| Formula | Symmetry | Case | Functional | Remark | Result |
|---|---|---|---|---|---|
| Sc-substituted polar orthorhombic Hf$_{0.5}$Zr$_{0.5}$O$_2$ with Sc on 6.25% of cation sites and 1.56% of the O sites vacant to compensate it | - | coherently strained (111) film, -3% biaxial, disorder represented by one Hf$_{15}$Zr$_{15}$Sc$_2$O$_{63}$ quasirandom cell, single ferroelectric domain, 1-axis long, 3-axis parallel to the fluorite-referenced polarization | GGA-PBEsol | not checked against measurements | elastic constant C$_{11}$ 416 GPa; elastic constant C$_{22}$ 398 GPa; elastic constant C$_{33}$ 385 GPa; elastic constant C$_{23}$ 142 GPa; elastic constant C$_{13}$ 150 GPa; elastic constant C$_{12}$ 189 GPa |
| 4H-SiC | P63mc | interstitial Si, 4H polytype, charge 0, Cs symmetry, local vibrational mode: the highest of 4 found about its light atoms, mainly a stretch of C-Si | r²SCAN | further local modes may be missing | change in harmonic wavenumber when the defect's silicon-28 atom is replaced by silicon-30 -4.5 1/cm |
| Sb substituting for one Ni atom at a depth of 2.1 Å in Al/Ni-terminated NiAl(110) | - | - | r2SCAN+rVV10 on rescaled rev-vdW-DF2 geometries | the same calculation in rev-vdW-DF2 missed its lab check on pure metals; metastable, as a structure with a displaced host atom lies over 1 eV lower | substitutional formation energy E$_f$ (μ_Sb from gaseous SbH$_3$ minus 3/2 H$_2$, μ_Ni from ferromagnetic solid Ni) 2.05 eV; segregation energy relative to the equivalent site 4.2 Å below the surface (negative if this site is favored) -0.97 eV |
| clean Pt(111) surface | - | one impact of a neutral 14.3 eV Xe atom, incident angle 45° (0° = normal), undeflected path 0.97 Å from one Pt and 1.34 Å from a second, both in the top layer, sample at 0 K, depths referenced to the topmost host atom, negative outward | r2SCAN molecular dynamics | one trajectory, not a mean | projectile depth at 90.3 fs -1.61 Å; projectile depth at 94.3 fs -1.57 Å; projectile depth at 133.7 fs -1.96 Å; projectile depth at 174.4 fs -2.69 Å; projectile depth at 234.7 fs -3.83 Å; projectile depth at 275.2 fs -4.58 Å |
| clean Ru(0001) surface | - | C atom (bonded to 3 H and C) of intact adsorbed EtI, adsorbate coverage of 0.99 per nm² | RPBE ΔSCF on r2SCAN+rVV10 geometries | not checked against measurements; at best metastable, as a reacted form is lower | core-level C 1s binding-energy shift (relative to C bonded to 3 H and C in gaseous EtI, after adding the adsorbate-free surface's work function) -1.35 eV |
| AlFI adsorbed on Al/Co-terminated CoAl(110) | - | - | rev-vdW-DF2 | a bond is so stretched that an adsorbate may be little more than its pieces; some starts fell apart, so it may be short-lived | Bader charge on the adsorbate (net) 0.43 e; adsorbate-induced work function change, one adsorbate per 0.91 nm² 0.17 eV; harmonic ν$_{max}$ of the adsorbate 822 1/cm |
| 5-layer stack of WS2 in AbA BcB CbC BaB AbA stacking | - | bottom-up stacking notation, uppercase anions | HSE06 on r2SCAN+rVV10 geometries | not checked against measurements | VBM at Γ relative to the vacuum level above -5.562 eV; contribution of layer 1 from the bottom to the valence band maximum 3 %; contribution of layer 2 from the bottom to the valence band maximum 18 %; contribution of layer 3 from the bottom to the valence band maximum 35 %; contribution of layer 4 from the bottom to the valence band maximum 35 %; contribution of layer 5 from the bottom to the valence band maximum 9 % |
| aqueous species Ca(H$_2$O)$_9$²⁺ | - | tricapped trigonal prismatic, singlet | B3LYP-D4/C-PCM with no outer waters | - | highest harmonic frequency 3856 1/cm |
| hexagonal wurtzite Al$_{0.75}$Y$_{0.25}$N(0001) slab between the N-terminated (111) surfaces of two TaN electrodes shorted together | - | TaN in the rock-salt structure constrained to the film's in-plane cell, ordered alloy 8 cationic layers thick with minority cations along zigzag chains, one domain, sharp interfaces, polarization directed away from the electrode next to the first layer | r2SCAN+rVV10 | not checked against measurements; the electrode is strained by up to 7.8%; an electrode reconstructed | DOS(E$_F$) of cation plane 7 0.00025 per eV per cation; DOS(E$_F$) of cation plane 8 0.0031 per eV per cation |
| gaseous MoF3(NH2) | - | name: amidotrifluoromolybdenum | ωB97M-V without VV10//ωB97X-D3(BJ) | not checked against measurements | electronic contribution to the mean static polarizability 7.17 Å³ |
| splitting of chemisorbed CH$_2$NH$_2$ into adsorbed CHNH$_2$ and a hydrogen adatom on Al-terminated θ-CuAl$_2$(001) | - | - | RPBE//rev-vdW-DF2 | not checked against measurements | reaction energy with each species adsorbed separately 0.04 eV |
| the gas-phase ion-pair formation e⁻ + W(NtBu)(NMe2)2 → W(NtBu)(NMe2)⁺ + NMe2⁻ + e⁻ | - | - | r2SCAN-D4//ωB97X-D3(BJ) | not checked against measurements; a ground state's spin is unsure | thermochemical onset at 0 K 9.49 eV |
| SiCl$_3$CH$_3$* on Cu(111) | - | - | rev-vdW-DF2 | - | C–H bond length in the adsorbate 1.10 Å; C–Si bond length in the adsorbate 1.84 Å; d$_{max}$(Si-Cl) within the adsorbate 2.06 Å |
| vacuum-separated ZrO$_2$ (001) slab containing 2 cation layers and constructed from the monoclinic structure (space group P21/c) | - | pristine surface | r2SCAN+rVV10 | not checked against measurements; it may have no barrier to the lower form; only metastable | avg. bond length (cation layer no. 1 from the surface, top/bottom avg.) 2.062 Å |
| BCl3 adsorbed on Ge(100)-(2×1), with one OH and one H on each dimer, and every OH on the same side of the row | - | coverage 0.78 per nm², intact | r2SCAN+rVV10 | not checked against measurements; at best metastable, as a reacted form is lower in r2SCAN+rVV10 | E$_{ad}$ (negative values indicate attraction to the surface) -1.45 eV |
| ZnTe | F$\bar{4}$3m, No. 216 | shifted (110) antiphase boundary, translated along the interface relative to the ideal geometry | HSE06 on r2SCAN geometries | not checked against measurements | fault energy per unit area 363 mJ/m² |
| single copper solute atom on a substitutional site 0.7 Å below the (111) surface of molybdenum | - | - | rev-vdW-DF2 | this method missed its lab check on pure metals | substitution energy E$_{sub}$ (Cu on the Mo site, elemental solid reference states) 0.33 eV |
| a-InGaZnO$_4$ at a low density of 4.75 g/cm³ | - | In atom (bonded to 5 O at 2.10 to 2.15 Å), pristine structure from quench run 7 | r²SCAN | such values missed their lab check, which had only other elements; a learned potential made the glass | ¹¹⁵In NMR quadrupolar coupling parameter C_Q 273 MHz; electric field gradient asymmetry parameter 0.23 |
| one molybdenum atom on an unsupported 1H-phase WSe$_2$ monolayer with one selenium vacancy on the upper side | - | adatom arriving from the upper side, at its relaxed position | r2SCAN+rVV10 | - | atoms-in-molecules (AIM) charge on Mo 0.44 e; Mo magnetic moment (Hirshfeld) 1.84 μ_B; total spin magnetic moment 2 μ_B; minimum Mo–W distance 2.57 Å |
| dissociation of adsorbed CH into C and H adatoms on the Si-terminated NiSi$_2$(111) surface | - | - | r2SCAN+rVV10//rev-vdW-DF2 | the same calculation in rev-vdW-DF2 missed its lab check | reaction barrier measured from the adsorbed reactant 1.83 eV |
| BPSG oxide with atomic ratios B/Si = 3/14 and P/Si = 2/14 (simulation cell Si$_{28}$B$_6$P$_4$O$_{75}$) | - | reaction B-O + HF → B-F + H-O of one molecule with one B-O bond, at one 1.37 Å bond picked for a low transition state, with the attacked B bonded to 3 O, and the leaving O to 1 B and 1 Si at an angle of 127° to the bond, in the product | r2SCAN+rVV10 | the glass is a bond-switching model | d(B–O) between the attacked and leaving atoms 2.23 Å; distance of the molecule's fluorine atom from the attacked boron atom 1.34 Å; F(molecule)–H(transferred) distance 3.05 Å; O···H distance (leaving atom to transferred atom) 0.98 Å |
| the gas-phase reaction Be(OMe)2 → Be(OMe) + OMe | - | - | a collision-limit estimate on ωB97M(2)//PBE0-D3(BJ) | not checked against measurements | common logarithm of an upper bound on the high-pressure-limit rate constant in s⁻¹ at 200 °C -38.2; common logarithm of an upper bound on the high-pressure-limit rate constant in s⁻¹ at 300 °C -28.5; common logarithm of an upper bound on the high-pressure-limit rate constant in s⁻¹ at 400 °C -21.7 |
| amorphous InGaZnO_x (In/Ga/Zn molar ratio 10/1/1) | - | O atom (bonded to 3 In at 2.04 to 2.10 Å) (the higher in coupling of 2 such), pristine structure from quench run 4 | r²SCAN | such values missed their lab check; a learned potential made the glass | oxygen-17 quadrupolar coupling C_Q 6.56 MHz; electric field gradient asymmetry parameter 0.41 |
| amorphous Al$_2$O$_3$ with 7.2 OH per 100 Å² of surface | - | reaction [C6H5N]H* + MoCp2H2 → [C6H5N]MoH(C5H5)2* + H2 (MoCp2H2 = bis(cyclopentadienyl)dihydridomolybdenum) at a full inhibitor layer of aniline (bound by aniline + OH* → C6H6N* + H2O; 4.5 per nm²), at a gas pressure of 10 Pa, in a 1.11 nm² simulation cell | transition-state theory on optB88-vdW//r2SCAN+rVV10 | not checked against measurements; from a constrained structure, not a true saddle; one patch of a glass that a learned potential made; the final products' energy is unknown; the slab has a lower form; with estimated vibrations | log10 of the net rate per site in s⁻¹ at 150 °C, ignoring competing reactions -67.1; log10 of the net rate per site in s⁻¹ at 250 °C, ignoring competing reactions -54.4; log10 of the net rate per site in s⁻¹ at 350 °C, ignoring competing reactions -45.8 |